Relaxed structures from a DFT study of Cr on Zn's site in MgZn3Se4 (P-43m)

They can include metastable forms and reference structures, such as a clean host or a free molecule. Learned potentials proposed many of the starting structures, and made any amorphous part.

A periodic cell (CrMg12Se48Zn35, charge +1, net moment 3 μB), relaxed in r2SCAN:
96
Lattice="5.7376 11.4751 5.7376 5.7376 5.7376 -11.4751 -5.7376 11.4751 -5.7376" pbc="T T T"
Mg 0.009 17.23 -17.186
Se 1.53 18.685 -15.645
Se 1.464 15.735 -12.947
Se 4.264 24.416 -12.94
Mg 5.729 11.492 -11.473
Zn 2.869 14.347 -11.469
Mg 0.018 17.225 -11.491
Zn 2.917 20.036 -11.435
Se 4.169 10.05 -9.98
Se 1.422 12.985 -10.011
Se 7.204 12.958 -10.003
Se -1.486 15.775 -10.026
Se 4.264 15.754 -10.006
Se 1.46 18.688 -10.003
Se 4.264 21.496 -10.008
Cr 5.734 8.663 -8.677
Zn 2.777 11.575 -8.551
Zn -0.025 14.397 -8.6
Zn 5.732 14.366 -8.605
Zn 2.86 17.214 -8.608
Zn 8.621 17.224 -8.583
Zn -0.004 20.078 -8.591
Zn 5.725 20.078 -8.617
Zn 2.854 22.952 -8.608
Zn 5.73 25.804 -8.61
Se 4.3 7.266 -7.257
Se 7.233 9.945 -7.228
Se 1.435 10.021 -7.205
Se -1.492 12.961 -7.205
Se 4.264 12.968 -7.196
Se 1.466 15.757 -7.197
Se 7.206 15.759 -7.201
Se 4.255 18.694 -7.212
Se 10.025 18.708 -7.182
Se 1.461 21.488 -7.207
Se 7.182 21.505 -7.223
Se 4.255 24.419 -7.215
Mg 0.01 5.745 -5.752
Mg 5.727 11.467 -5.759
Zn 8.537 20.071 -5.777
Zn 2.856 8.677 -5.727
Mg -0.018 11.502 -5.721
Zn 8.595 14.348 -5.749
Zn -2.836 14.4 -5.745
Zn 2.857 14.359 -5.719
Mg 0.013 17.231 -5.727
Mg 5.721 17.222 -5.748
Zn 2.85 20.083 -5.743
Mg 5.716 22.958 -5.735
Se 1.494 7.211 -4.295
Se -1.449 9.982 -4.275
Se 4.284 10.017 -4.26
Se 7.206 12.934 -4.292
Se 1.473 12.95 -4.258
Se -1.439 15.747 -4.251
Se 10.009 15.743 -4.273
Se 4.266 15.759 -4.266
Se 1.465 18.7 -4.251
Se 7.179 18.698 -4.266
Se 4.245 21.489 -4.273
Zn 0.001 2.88 -2.883
Zn 2.879 5.759 -2.859
Zn 0.036 8.6 -2.867
Zn 2.89 11.502 -2.856
Zn 5.743 14.349 -2.897
Zn -2.84 17.237 -2.909
Zn 2.864 17.222 -2.872
Zn 8.592 17.212 -2.912
Zn 0.002 20.102 -2.852
Zn 5.694 20.093 -2.867
Zn 2.853 22.961 -2.88
Zn -2.779 11.41 -2.803
Zn 0.037 14.351 -2.845
Se 1.463 4.279 -1.464
Se -1.471 7.209 -1.477
Se 4.272 7.212 -1.452
Se 1.496 10.012 -1.471
Se 4.287 12.969 -1.465
Se 1.485 15.759 -1.458
Se 7.22 15.757 -1.49
Se 4.262 18.682 -1.466
Se -1.423 12.937 -1.446
Se 1.472 21.503 -1.448
Zn 2.886 8.627 0.011
Mg 0.044 11.467 0.028
Mg 5.737 11.483 0.001
Zn 8.606 14.348 -0.013
Zn 2.888 14.365 0.008
Mg 0.002 17.212 -0.003
Zn 2.862 20.071 -0.003
Se 4.278 10.025 1.487
Se 1.497 12.963 1.483
Se 7.205 12.96 1.459
Se 4.286 15.764 1.466
Se 1.461 18.681 1.462
Zn 2.866 17.214 2.856

A periodic cell (CrMg6Se24Zn17, charge +2, net moment 2 μB), relaxed in HSE06:
48
Lattice="-5.7376 -5.7376 5.7376 -5.7376 5.7376 5.7376 -5.7376 0 -11.4751" pbc="T T T"
Se -7.171 1.543 -7.276
Zn -8.56 -2.778 -5.793
Mg -11.452 0.005 -5.758
Mg -5.692 0.008 -5.736
Zn -8.658 2.958 -5.683
Se -7.185 -1.456 -4.285
Se -10.013 1.467 -4.29
Se -10.053 -4.185 -4.19
Se -12.907 -1.535 -4.197
Cr -11.482 -2.856 -2.862
Zn -2.87 -0.022 -2.87
Zn -8.548 0.054 -2.945
Zn -11.477 2.87 -2.869
Zn -14.403 0.053 -2.791
Zn -5.742 2.866 -2.832
Se -7.184 -4.257 -1.475
Se -10.048 -1.534 -1.539
Se -4.268 -1.47 -1.463
Se -7.223 1.452 -1.457
Se -10.022 4.255 -1.455
Se -12.941 1.47 -1.446
Mg -11.504 0.005 0.022
Mg -5.738 -0.012 -0.012
Mg -0.047 0.011 0.001
Zn -8.607 2.858 0.019
Zn -8.553 -2.958 0.064
Se -7.212 -1.465 1.448
Se -10.026 -4.266 1.491
Se -12.947 -1.45 1.49
Se -10.004 1.435 1.452
Se -4.292 1.48 1.473
Se -7.208 4.267 1.464
Zn -5.733 -2.874 2.83
Zn -2.906 -0.042 2.766
Zn -8.607 -0.014 2.868
Zn -11.433 2.864 2.856
Zn -5.78 2.864 2.88
Zn -14.31 -0.041 2.97
Se -7.188 -4.267 4.245
Se -10.003 -1.462 4.289
Se -4.271 -1.448 4.25
Se -7.209 1.435 4.283
Se -4.297 4.284 4.286
Zn -8.661 -2.959 5.67
Mg -11.479 -0.011 5.749
Zn -8.606 2.857 5.716
Se -9.991 1.45 7.193
Se -7.193 4.255 7.192

A periodic cell (CrMg6Se24Zn17, charge +1, net moment 3 μB), relaxed in HSE06:
48
Lattice="-5.7376 -5.7376 5.7376 -5.7376 5.7376 5.7376 -5.7376 0 -11.4751" pbc="T T T"
Se -7.207 -1.446 -9.999
Se -7.285 1.545 -7.214
Zn -8.523 -2.812 -5.793
Mg -5.72 0.051 -5.775
Mg -11.493 -5.69 -5.7
Mg -11.488 -0.036 -5.706
Zn -8.69 2.927 -5.684
Se -9.917 -4.207 -4.262
Se -7.155 -1.441 -4.302
Se -10.036 1.456 -4.266
Se -12.967 -1.527 -4.178
Cr -11.476 -2.946 -2.881
Zn -8.564 0.016 -2.927
Zn -2.868 -0.008 -2.868
Zn -11.476 2.884 -2.87
Zn -5.729 2.858 -2.859
Zn -14.397 0.023 -2.809
Se -10.002 -1.537 -1.555
Se -7.162 -4.263 -1.476
Se -4.269 -1.466 -1.465
Se -12.916 1.457 -1.474
Se -7.217 1.459 -1.475
Se -10.009 4.29 -1.474
Zn -8.563 -2.917 0.012
Mg -11.47 -0.037 -0.029
Mg -5.747 -0.007 -0.015
Zn -8.611 2.869 -0.001
Se -10.006 1.432 1.432
Se -10.005 -4.267 1.463
Se -12.93 -1.473 1.463
Se -7.212 -1.465 1.453
Se -4.313 1.474 1.475
Se -7.209 4.269 1.466
Zn -2.928 -0.017 2.831
Zn -11.435 2.867 2.842
Zn -5.747 -2.872 2.861
Zn -14.279 -0.025 2.91
Zn -8.608 -0.006 2.868
Zn -5.779 2.865 2.894
Se -7.207 -4.263 4.277
Se -10.008 -1.464 4.284
Se -4.282 -1.467 4.28
Se -7.21 1.433 4.305
Se -4.326 4.295 4.301
Zn -8.654 -2.914 5.723
Zn -8.604 2.872 5.738
Mg -11.469 -0.006 5.755
Se -10.003 1.466 7.212

A periodic cell (CrMg6Se24Zn17, net moment 4 μB), relaxed in HSE06:
48
Lattice="-5.7376 -5.7376 5.7376 -5.7376 5.7376 5.7376 -5.7376 0 -11.4751" pbc="T T T"
Se -7.198 -1.435 -9.997
Se -9.994 -1.458 -7.2
Se -7.28 1.508 -7.14
Zn -8.529 -2.859 -5.799
Mg -11.474 -5.702 -5.726
Mg -5.741 0.036 -5.749
Zn -8.686 2.879 -5.678
Se -9.935 -4.231 -4.337
Se -7.172 -1.461 -4.284
Se -10.043 1.427 -4.241
Cr -11.477 -2.877 -2.868
Zn -8.597 -0.038 -2.863
Zn -2.87 -0.019 -2.869
Zn -11.476 2.879 -2.869
Zn -5.76 2.864 -2.889
Se -7.179 -4.27 -1.459
Se -4.271 -1.467 -1.452
Se -12.909 1.428 -1.497
Se -7.214 1.464 -1.476
Se -10.016 4.303 -1.478
Se -9.937 -1.512 -1.401
Mg -11.457 -0.032 -0.004
Mg -5.751 -0.002 -0.007
Zn -8.619 2.878 -0.021
Zn -8.543 -2.891 0.062
Se -10.01 1.466 1.449
Se -10.003 -4.277 1.478
Se -12.96 -1.459 1.463
Se -7.175 -1.457 1.504
Se -4.299 1.466 1.459
Se -7.209 4.268 1.454
Zn -5.718 -2.874 2.888
Zn -14.33 0.032 2.863
Zn -8.609 0.012 2.869
Zn -2.884 0.03 2.874
Zn -11.458 2.868 2.866
Zn -5.756 2.868 2.871
Se -10.043 -1.455 4.236
Se -7.213 -4.276 4.261
Se -7.205 1.465 4.289
Se -4.306 4.276 4.284
Zn -8.674 -2.892 5.675
Mg -11.468 -0.002 5.748
Mg -5.759 -0.033 5.744
Zn -8.596 2.879 5.756
Se -7.279 -1.515 7.14
Se -10.001 1.464 7.212
Zn -8.618 -0.036 8.6

A periodic cell (CrMg6Se24Zn17, charge -1, net moment 5 μB), relaxed in HSE06:
48
Lattice="-5.7376 -5.7376 5.7376 -5.7376 5.7376 5.7376 -5.7376 0 -11.4751" pbc="T T T"
Se -7.212 -1.455 -9.998
Zn -8.631 -0.016 -8.564
Se -10.026 -1.492 -7.166
Se -7.271 1.415 -7.168
Mg -5.752 0.017 -5.762
Zn -8.631 2.829 -5.752
Mg -11.464 -5.72 -5.712
Zn -8.585 -2.905 -5.726
Mg -11.498 -0.016 -5.711
Se -9.94 -4.324 -4.308
Se -7.185 -1.464 -4.275
Se -10.022 1.454 -4.253
Cr -11.474 -2.854 -2.871
Zn -5.745 -2.868 -2.866
Zn -8.587 -0.002 -2.853
Zn -2.87 -0.004 -2.868
Zn -11.476 2.865 -2.87
Se -7.197 -4.28 -1.464
Se -4.275 -1.465 -1.457
Se -12.93 1.455 -1.484
Se -7.173 1.493 -1.472
Se -10.004 4.283 -1.477
Se -9.925 -1.416 -1.417
Zn -8.584 -2.843 -0.001
Mg -11.457 -0.017 -0.025
Mg -5.746 0.002 0.003
Zn -8.613 2.872 -0.016
Se -9.989 -4.282 1.447
Se -12.928 -1.495 1.428
Se -7.185 -1.459 1.497
Se -10.016 1.477 1.463
Se -4.281 1.456 1.464
Se -7.204 4.271 1.46
Zn -11.462 -2.87 2.827
Zn -14.318 -0.017 2.826
Zn -5.753 -2.869 2.911
Zn -8.61 0.013 2.868
Zn -5.731 2.868 2.866
Se -10.032 -1.458 4.243
Se -7.226 -4.282 4.291
Se -7.201 1.476 4.273
Se -4.293 4.274 4.275
Zn -8.632 -2.844 5.739
Mg -11.473 0.002 5.737
Zn -8.603 2.871 5.752
Se -7.291 -1.417 7.155
Se -10.044 1.494 7.209
Zn -8.628 0 8.59

A periodic cell (CrMg6Se24Zn17, charge +4), relaxed in HSE06:
48
Lattice="-5.7376 -5.7376 5.7376 -5.7376 5.7376 5.7376 -5.7376 0 -11.4751" pbc="T T T"
Se -7.063 1.634 -7.353
Zn -8.456 -2.693 -5.893
Mg -5.641 -0.031 -5.685
Zn -8.752 3.043 -5.593
Se -7.184 -1.476 -4.264
Se -10.022 1.446 -4.283
Se -12.916 4.235 -4.279
Se -10.162 -4.093 -4.109
Se -12.823 -1.614 -4.102
Zn -8.449 0.142 -3.004
Cr -11.48 -2.85 -2.863
Zn -2.868 -0.036 -2.868
Zn -11.471 2.861 -2.874
Zn -5.735 2.861 -2.796
Se -10.133 -1.612 -1.624
Se -7.197 -4.225 -1.503
Se -4.259 -1.461 -1.461
Se -12.925 1.452 -1.462
Se -10.036 4.235 -1.46
Se -7.218 1.464 -1.432
Mg -0.099 -0.028 -0.051
Mg -5.719 -0.003 -0.008
Zn -8.604 2.86 0.037
Mg -11.521 0.032 0.064
Zn -8.461 -3.034 0.168
Se -10.034 -4.252 1.51
Se -12.927 -1.472 1.497
Se -7.202 -1.441 1.452
Se -9.988 1.433 1.455
Se -4.28 1.511 1.502
Se -7.219 4.276 1.461
Zn -2.994 -0.143 2.667
Zn -5.741 -2.873 2.793
Zn -8.608 -0.02 2.868
Zn -11.381 2.862 2.86
Zn -5.833 2.86 2.874
Zn -14.214 -0.147 3.074
Se -7.18 -4.248 4.228
Se -4.287 -1.47 4.244
Se -10.017 -1.439 4.285
Se -7.225 1.431 4.283
Se -4.301 4.264 4.264
Zn -8.762 -3.037 5.562
Mg -11.499 -0.002 5.747
Mg -5.698 0.028 5.677
Zn -8.61 2.86 5.698
Se -9.998 1.467 7.168
Zn -8.77 0.144 8.744

A periodic cell (CrMg6Se24Zn17, charge +4), relaxed in HSE06:
48
Lattice="-5.7376 -5.7376 5.7376 -5.7376 5.7376 5.7376 -5.7376 0 -11.4751" pbc="T T T"
Se -7.189 1.544 -7.275
Zn -8.567 -2.798 -5.792
Mg -11.454 0.006 -5.735
Mg -5.698 0.011 -5.75
Zn -8.651 2.943 -5.694
Se -7.184 -1.454 -4.285
Se -10.004 1.487 -4.286
Se -10.026 -4.181 -4.188
Se -12.92 -1.529 -4.197
Zn -8.563 0.046 -2.957
Cr -11.48 -2.862 -2.864
Zn -2.864 -0.009 -2.868
Zn -11.474 2.875 -2.874
Zn -14.388 0.046 -2.794
Zn -5.745 2.858 -2.838
Se -7.178 -4.261 -1.473
Se -10.029 -1.535 -1.543
Se -4.261 -1.486 -1.47
Se -7.219 1.446 -1.462
Se -12.945 1.483 -1.456
Se -10.011 4.259 -1.464
Zn -8.572 -2.952 0.029
Mg -11.5 -0.008 -0.01
Mg -5.745 -0.019 -0.005
Mg -0.039 0.032 0.018
Zn -8.615 2.856 -0.027
Se -10.02 -4.268 1.492
Se -12.941 -1.45 1.492
Se -7.234 -1.488 1.459
Se -9.992 1.443 1.461
Se -4.297 1.483 1.481
Se -7.234 4.249 1.482
Zn -5.719 -2.872 2.836
Zn -2.904 -0.04 2.784
Zn -11.444 2.853 2.846
Zn -14.311 -0.042 2.948
Zn -8.6 -0.031 2.877
Zn -5.763 2.865 2.89
Se -7.212 -4.251 4.244
Se -10 -1.482 4.284
Se -4.273 -1.442 4.254
Se -7.232 1.459 4.269
Zn -8.643 -2.94 5.709
Mg -11.475 -0.02 5.744
Zn -8.586 2.86 5.754
Se -9.999 1.453 7.205
Se -7.204 4.266 7.199
Se -10.034 -1.435 10.028

A periodic cell (CrMg6Se24Zn17, charge +4, net moment 4 μB), relaxed in HSE06:
48
Lattice="-5.7376 -5.7376 5.7376 -5.7376 5.7376 5.7376 -5.7376 0 -11.4751" pbc="T T T"
Se -7.182 1.541 -7.271
Zn -8.561 -2.797 -5.794
Mg -11.444 0.005 -5.734
Mg -5.701 0.014 -5.747
Zn -8.653 2.946 -5.69
Se -7.182 -1.456 -4.29
Se -10.001 1.488 -4.281
Se -10.042 -4.184 -4.197
Se -12.902 -1.535 -4.197
Zn -8.563 0.031 -2.96
Cr -11.481 -2.866 -2.861
Zn -2.876 -0.002 -2.871
Zn -11.478 2.883 -2.873
Zn -14.381 0.033 -2.78
Zn -5.75 2.87 -2.836
Se -7.166 -4.267 -1.472
Se -10.046 -1.537 -1.54
Se -4.264 -1.49 -1.474
Se -12.943 1.481 -1.454
Se -7.23 1.45 -1.467
Se -10.018 4.27 -1.463
Zn -8.577 -2.956 0.018
Mg -11.504 0.003 -0.006
Mg -5.745 -0.016 -0.018
Mg -0.043 0.025 0.014
Zn -8.624 2.87 -0.025
Se -10.024 -4.261 1.491
Se -7.234 -1.49 1.455
Se -12.943 -1.442 1.487
Se -9.991 1.434 1.452
Se -4.312 1.473 1.477
Se -7.233 4.244 1.489
Zn -5.717 -2.871 2.83
Zn -2.902 -0.037 2.779
Zn -11.44 2.854 2.838
Zn -8.596 -0.014 2.872
Zn -5.764 2.864 2.897
Zn -14.318 -0.035 2.951
Se -7.21 -4.254 4.24
Se -9.988 -1.482 4.287
Se -4.271 -1.445 4.255
Se -7.22 1.444 4.285
Se -4.3 4.296 4.292
Zn -8.639 -2.95 5.723
Zn -8.584 2.87 5.746
Mg -11.474 -0.019 5.757
Se -9.982 1.447 7.207
Se -7.201 4.27 7.198

A periodic cell (CrMg6Se24Zn17, charge +2, net moment 2 μB), relaxed in DD-RSH-CAM:
48
Lattice="-5.7376 -5.7376 5.7376 -5.7376 5.7376 5.7376 -5.7376 0 -11.4751" pbc="T T T"
Se -7.186 1.518 -7.257
Zn -8.561 -2.785 -5.791
Mg -5.69 0.004 -5.734
Zn -8.659 2.956 -5.683
Se -7.178 -1.451 -4.293
Se -10.02 1.459 -4.297
Se -12.922 4.26 -4.289
Se -10.049 -4.201 -4.206
Se -12.92 -1.518 -4.222
Zn -8.542 0.061 -2.951
Cr -11.482 -2.854 -2.856
Zn -2.869 -0.019 -2.87
Zn -11.476 2.867 -2.868
Zn -14.405 0.056 -2.791
Zn -5.743 2.867 -2.83
Se -7.175 -4.264 -1.471
Se -10.027 -1.508 -1.511
Se -4.274 -1.463 -1.458
Se -10.027 4.261 -1.452
Se -7.217 1.446 -1.447
Se -12.934 1.462 -1.441
Mg -11.507 0.009 0.027
Mg -5.737 -0.012 -0.011
Mg -0.044 0.01 -0.001
Zn -8.608 2.86 0.02
Zn -8.547 -2.964 0.069
Se -7.207 -1.456 1.443
Se -10.009 1.429 1.446
Se -10.034 -4.272 1.486
Se -12.941 -1.447 1.484
Se -4.302 1.475 1.467
Se -7.202 4.274 1.458
Zn -5.731 -2.873 2.828
Zn -2.911 -0.045 2.763
Zn -8.607 -0.01 2.868
Zn -11.432 2.864 2.854
Zn -5.781 2.865 2.882
Zn -14.311 -0.038 2.965
Se -7.178 -4.273 4.25
Se -10.009 -1.453 4.294
Se -4.277 -1.445 4.258
Se -7.205 1.429 4.289
Se -4.304 4.289 4.292
Zn -8.665 -2.962 5.664
Mg -5.715 0.007 5.713
Zn -8.606 2.859 5.716
Mg -11.479 -0.011 5.75
Se -9.996 1.445 7.185

A periodic cell (CrMg6Se24Zn17, charge +1, net moment 3 μB), relaxed in DD-RSH-CAM:
48
Lattice="-5.7376 -5.7376 5.7376 -5.7376 5.7376 5.7376 -5.7376 0 -11.4751" pbc="T T T"
Se -7.201 -1.438 -10.001
Se -7.278 1.54 -7.183
Zn -8.516 -2.808 -5.803
Mg -5.718 0.045 -5.767
Mg -11.497 -5.697 -5.709
Mg -11.487 -0.03 -5.714
Zn -8.697 2.932 -5.674
Se -9.918 -4.222 -4.298
Se -7.15 -1.435 -4.304
Se -10.044 1.447 -4.269
Se -12.933 -1.518 -4.182
Cr -11.475 -2.977 -2.885
Zn -8.573 0.011 -2.921
Zn -2.868 -0.005 -2.868
Zn -11.475 2.883 -2.87
Zn -5.729 2.858 -2.857
Zn -14.39 0.021 -2.813
Se -7.159 -4.267 -1.469
Se -10.041 -1.528 -1.547
Se -4.275 -1.46 -1.459
Se -12.907 1.448 -1.471
Se -7.214 1.451 -1.469
Se -10.016 4.298 -1.47
Zn -8.573 -2.91 0.005
Mg -11.472 -0.028 -0.019
Mg -5.748 -0.007 -0.014
Zn -8.611 2.87 -0.002
Se -7.208 -1.461 1.444
Se -10.009 1.429 1.428
Se -10.01 -4.271 1.457
Se -12.922 -1.467 1.458
Se -4.317 1.469 1.469
Se -7.203 4.275 1.46
Zn -2.924 -0.009 2.837
Zn -11.435 2.866 2.842
Zn -5.747 -2.872 2.858
Zn -14.281 -0.021 2.906
Zn -8.608 -0.006 2.868
Zn -5.78 2.864 2.894
Se -7.201 -4.267 4.284
Se -10.012 -1.46 4.293
Se -4.289 -1.46 4.284
Se -7.207 1.429 4.31
Se -4.331 4.3 4.302
Zn -8.646 -2.908 5.73
Zn -8.604 2.873 5.739
Mg -11.47 -0.005 5.754
Se -10.006 1.459 7.206

A periodic cell (CrMg6Se24Zn17, net moment 4 μB), relaxed in DD-RSH-CAM:
48
Lattice="-5.7376 -5.7376 5.7376 -5.7376 5.7376 5.7376 -5.7376 0 -11.4751" pbc="T T T"
Se -7.193 -1.429 -10.003
Se -10.003 -1.455 -7.192
Se -7.28 1.479 -7.123
Zn -8.529 -2.86 -5.799
Mg -11.475 -5.71 -5.733
Mg -5.74 0.028 -5.741
Zn -8.686 2.877 -5.678
Se -9.934 -4.259 -4.353
Se -7.168 -1.459 -4.286
Se -10.05 1.42 -4.246
Cr -11.477 -2.876 -2.869
Zn -8.592 -0.03 -2.863
Zn -2.87 -0.02 -2.869
Zn -11.476 2.88 -2.869
Zn -5.759 2.864 -2.889
Se -7.172 -4.276 -1.452
Se -12.902 1.421 -1.492
Se -7.205 1.46 -1.468
Se -10.022 4.309 -1.472
Se -9.935 -1.485 -1.384
Se -4.277 -1.462 -1.445
Mg -11.457 -0.024 0.003
Mg -5.751 -0.003 -0.007
Zn -8.619 2.878 -0.021
Zn -8.542 -2.891 0.064
Se -10.013 1.464 1.447
Se -7.203 4.273 1.447
Se -10.008 -4.284 1.473
Se -12.951 -1.456 1.455
Se -7.168 -1.45 1.498
Se -4.305 1.46 1.453
Zn -5.719 -2.874 2.888
Zn -14.326 0.028 2.864
Zn -8.608 0.014 2.869
Zn -2.888 0.026 2.873
Zn -11.457 2.868 2.868
Zn -5.757 2.868 2.869
Se -10.049 -1.449 4.241
Se -7.208 -4.283 4.265
Se -7.202 1.463 4.291
Se -4.31 4.279 4.286
Zn -8.674 -2.892 5.673
Mg -11.468 -0.003 5.748
Mg -5.76 -0.025 5.737
Zn -8.596 2.88 5.757
Se -7.281 -1.487 7.123
Se -10.01 1.461 7.204
Zn -8.622 -0.028 8.6

A periodic cell (CrMg6Se24Zn17, charge -1, net moment 5 μB), relaxed in DD-RSH-CAM:
48
Lattice="-5.7376 -5.7376 5.7376 -5.7376 5.7376 5.7376 -5.7376 0 -11.4751" pbc="T T T"
Zn -8.631 -0.014 -8.565
Se -10.032 -1.485 -7.161
Se -7.267 1.4 -7.153
Mg -5.751 0.012 -5.758
Zn -8.63 2.83 -5.752
Mg -11.464 -5.724 -5.716
Zn -8.586 -2.904 -5.726
Se -9.944 -4.338 -4.323
Se -7.179 -1.461 -4.278
Se -10.028 1.449 -4.26
Cr -11.474 -2.853 -2.871
Zn -5.746 -2.868 -2.863
Zn -8.587 0.001 -2.854
Zn -2.87 -0.004 -2.868
Zn -11.476 2.867 -2.869
Se -7.192 -4.287 -1.457
Se -12.923 1.45 -1.478
Se -7.166 1.487 -1.467
Se -10.009 4.288 -1.47
Se -4.281 -1.46 -1.45
Se -9.926 -1.401 -1.402
Zn -8.584 -2.844 -0.001
Mg -11.457 -0.012 -0.02
Mg -5.747 0.001 0.003
Zn -8.612 2.87 -0.016
Se -9.993 -4.29 1.442
Se -12.922 -1.488 1.423
Se -7.179 -1.454 1.491
Se -1.469 -1.45 1.47
Se -4.286 1.448 1.457
Se -10.02 1.474 1.462
Se -7.199 4.276 1.453
Zn -11.461 -2.871 2.825
Zn -14.319 -0.015 2.827
Zn -5.754 -2.871 2.912
Zn -8.61 0.014 2.868
Zn -5.731 2.868 2.864
Se -10.039 -1.453 4.249
Se -7.222 -4.29 4.297
Se -7.197 1.473 4.274
Se -4.298 4.278 4.278
Zn -8.632 -2.845 5.738
Mg -11.473 0.001 5.738
Mg -5.761 -0.011 5.759
Zn -8.603 2.869 5.752
Se -7.29 -1.402 7.14
Se -10.05 1.488 7.204
Zn -8.628 0.003 8.591

A periodic cell (CrMg6Se24Zn17, charge +4), relaxed in DD-RSH-CAM with forces of up to 0.12 eV/Å left:
48
Lattice="-5.7376 -5.7376 5.7376 -5.7376 5.7376 5.7376 -5.7376 0 -11.4751" pbc="T T T"
Se -7.054 1.636 -7.362
Zn -8.455 -2.697 -5.89
Mg -5.631 -0.03 -5.685
Zn -8.753 3.039 -5.596
Se -7.171 -1.465 -4.276
Se -10.027 1.434 -4.289
Se -12.909 4.243 -4.282
Se -10.173 -4.09 -4.101
Se -12.804 -1.623 -4.1
Zn -8.448 0.139 -3.002
Cr -11.48 -2.852 -2.862
Zn -2.868 -0.027 -2.868
Zn -11.472 2.856 -2.874
Zn -5.737 2.864 -2.79
Se -10.15 -1.621 -1.628
Se -7.181 -4.231 -1.497
Se -4.263 -1.45 -1.454
Se -12.92 1.439 -1.455
Se -10.043 4.244 -1.457
Se -7.215 1.456 -1.421
Mg -0.109 -0.028 -0.052
Mg -5.72 -0.004 -0.008
Zn -8.606 2.863 0.037
Mg -11.526 0.031 0.066
Zn -8.461 -3.037 0.165
Se -7.199 -1.433 1.44
Se -9.994 1.422 1.443
Se -10.044 -4.253 1.504
Se -12.924 -1.467 1.488
Se -4.296 1.505 1.496
Se -7.215 4.286 1.455
Zn -2.995 -0.137 2.667
Zn -5.738 -2.871 2.788
Zn -8.608 -0.019 2.868
Zn -11.377 2.865 2.858
Zn -5.837 2.863 2.877
Zn -14.214 -0.141 3.073
Se -7.169 -4.25 4.235
Se -4.29 -1.465 4.252
Se -10.021 -1.43 4.296
Se -7.219 1.42 4.294
Se -4.314 4.275 4.276
Zn -8.762 -3.04 5.565
Mg -11.499 -0.002 5.748
Mg -5.692 0.028 5.674
Zn -8.608 2.863 5.697
Se -10 1.457 7.157
Zn -8.77 0.14 8.742

A periodic cell (CrMg6Se24Zn17, charge +4), relaxed in DD-RSH-CAM:
48
Lattice="-5.7376 -5.7376 5.7376 -5.7376 5.7376 5.7376 -5.7376 0 -11.4751" pbc="T T T"
Se -7.236 1.503 -7.268
Se -10.022 -1.462 -7.188
Zn -8.548 -2.823 -5.764
Mg -5.688 0.015 -5.775
Mg -11.466 -0.004 -5.736
Zn -8.677 2.924 -5.717
Se -7.151 -1.437 -4.304
Se -10.024 1.463 -4.29
Se -10.048 -4.17 -4.17
Se -12.929 -1.523 -4.207
Zn -8.52 0.071 -2.98
Zn -2.861 -0.014 -2.875
Zn -11.478 2.854 -2.869
Zn -5.743 2.862 -2.865
Cr -11.478 -2.825 -2.8
Zn -14.39 0.037 -2.804
Se -7.171 -4.271 -1.485
Se -9.952 -1.458 -1.51
Se -4.266 -1.468 -1.464
Se -12.938 1.456 -1.45
Se -10.019 4.263 -1.473
Se -7.203 1.449 -1.44
Zn -8.546 -2.948 0.031
Mg -11.492 -0.006 -0.002
Mg -5.726 -0.015 0
Mg -0.039 0.033 0.032
Zn -8.631 2.861 -0.023
Se -10.023 -4.272 1.47
Se -12.942 -1.467 1.459
Se -7.213 -1.479 1.469
Se -10.001 1.432 1.457
Se -4.31 1.479 1.486
Se -7.228 4.258 1.465
Zn -2.932 -0.071 2.785
Zn -11.438 2.863 2.847
Zn -5.703 -2.879 2.852
Zn -14.307 -0.05 2.927
Zn -8.603 -0.016 2.869
Zn -5.771 2.873 2.891
Se -7.214 -4.252 4.254
Se -10.025 -1.47 4.283
Se -7.221 1.439 4.282
Se -4.326 4.317 4.297
Zn -8.656 -2.931 5.708
Mg -11.485 -0.01 5.738
Zn -8.584 2.858 5.736
Se -10.011 1.451 7.189
Se -7.201 4.264 7.197

A periodic cell (CrMg6Se24Zn17, charge +4, net moment 4 μB), relaxed in DD-RSH-CAM:
48
Lattice="-5.7376 -5.7376 5.7376 -5.7376 5.7376 5.7376 -5.7376 0 -11.4751" pbc="T T T"
Se -7.196 1.514 -7.247
Zn -8.559 -2.799 -5.795
Mg -11.447 0.005 -5.737
Mg -5.697 0.009 -5.743
Zn -8.656 2.951 -5.689
Se -7.174 -1.447 -4.298
Se -10.009 1.484 -4.289
Se -10.038 -4.199 -4.216
Se -12.903 -1.519 -4.213
Zn -8.561 0.035 -2.961
Cr -11.482 -2.872 -2.855
Zn -2.876 0 -2.871
Zn -11.479 2.882 -2.872
Zn -14.378 0.035 -2.784
Zn -5.752 2.87 -2.834
Se -7.152 -4.275 -1.461
Se -10.038 -1.516 -1.521
Se -4.277 -1.482 -1.463
Se -7.224 1.442 -1.456
Se -10.023 4.279 -1.459
Se -12.935 1.473 -1.448
Zn -8.575 -2.959 0.019
Mg -11.503 0.003 -0.005
Mg -5.748 -0.016 -0.016
Mg -0.042 0.026 0.011
Zn -8.624 2.87 -0.026
Se -7.226 -1.486 1.448
Se -9.997 1.424 1.445
Se -10.033 -4.267 1.486
Se -12.935 -1.434 1.48
Se -4.325 1.467 1.466
Se -7.226 4.252 1.482
Zn -5.714 -2.87 2.828
Zn -2.911 -0.039 2.773
Zn -11.44 2.853 2.834
Zn -14.315 -0.03 2.948
Zn -8.594 -0.018 2.872
Zn -5.761 2.864 2.898
Se -7.204 -4.258 4.245
Se -9.999 -1.475 4.295
Se -4.278 -1.439 4.266
Se -7.215 1.439 4.291
Zn -8.64 -2.949 5.723
Zn -8.582 2.87 5.746
Mg -11.47 -0.021 5.756
Se -9.988 1.439 7.199
Se -7.193 4.28 7.191
Se -10.046 -1.429 10.036
